| Compound | Space group | Case | Functional | Computed E_g^dir [eV] |
|---|---|---|---|---|
| InScN2 | P3m1, trigonal | - | r²SCAN | 1.855 |
| In2AlPAs2 | I-4m2, tetragonal | with the lattice vectors of In2GaPAs2 | PBE | 0.399 |
| Mo2S2SeTe | P3m1, trigonal | +1% uniaxial deformation along [11-20] | HSE06 | 0.873 |
| CsTlHfF6 | P3m1, trigonal | - | GW (G0W0 from PBE) | 8.878 |